Calculated properties

| crystal | symmetry | functional | elastic-constant Debye temperature TD [K] |
|---|---|---|---|
| Hf₂VIrO₈ | Cmm2 | PBEsol | 479.9 |
| CoAl₇ | P2/m | PBEsol | 464.1 |
| SiGe₄C | P3m1 | HSE06 | 442.6 |
| GaAlNP | Cc | PET-OMat-S (machine-learned potential) | 561.9 |
| Ta₂AsPO₁₀ | P-4m2 | PBEsol | 482.0 |
| CdHg₃Zn₄S₈ | P3m1 | PBEsol | 235.5 |
| Sc₃Al₃N₂O₆ | C2/m | PBEsol | 638.9 |
| CsHgBrICl | P2₁/m | PET-MAD-S 1.6 (machine-learned potential) | 83.54 |
| Ba₄MgTe₅ | R-3m | HSE06 | 166.9 |
| Ca₂PtAu₅Al₄ | Cmmm | PBEsol | 264.1 |
| Nb₄Rh₄Ga₂BiSb | I-4 | HSEsol | 358.5 |
| CdAlPSe | R3m | r²SCAN | 309.5 |
| ZnGeN₂ | R-3m | PBEsol | 584.2 |
| MgCd₂ZnS₄ | P3m1 | PBEsol | 260.9 |
| Ga₄AlAs₅ | I-4m2 | GFN1-xTB (tight binding) | 282.3 |
| LiAlS₂ | P-3m1 | PBEsol | 539.2 |
| NbRuMo₂ | P4/mmm | HSE06 | 415.3 |
| Ni₄AuCuSn₂ | Amm2 | PBEsol | 268.8 |
| TiRuCu | I4mm | PBEsol | 395.8 |
| LaWN₃ | Cmcm | PBEsol | 365.0 |
| Rb₂CdF₂I₂ | I4/mmm | HSE06 | 134.8 |
| MgCuAl | Imma | PBEsol | 494.7 |
| KCsMg2As2 | P4mm | PBEsol | 220.4 |
| TiSiP₂ | Pm | PBEsol | 640.0 |